With DD-PBE0 on HSE06 geometries, we obtain for a Si–Cu defect pair (Si<sub>Hf</sub>–Cu<sub>i</sub>) in monoclinic hafnium oxide (charge 0, spin 1/2, about C1 symmetry, nucleus: Hf with 7 O at 2.04 to 2.24 Å, 5.13 Å from the atom with the most spin) a local spin population from Voronoi analysis of 0.005 electrons.
Calculations on Re on Si's site in 4H-SiC (P63mc) (4H polytype, charge +1, spin 1, on the quasi-cubic site of Si, about C3v symmetry, nucleus: Si with 4 C at 1.87 to 1.91 Å, 3.09 Å from the atom with the most spin, mean of 3 alike) with DD-PBE0 on HSE06 geometries yield a local spin population from Voronoi analysis of 0.023 electrons.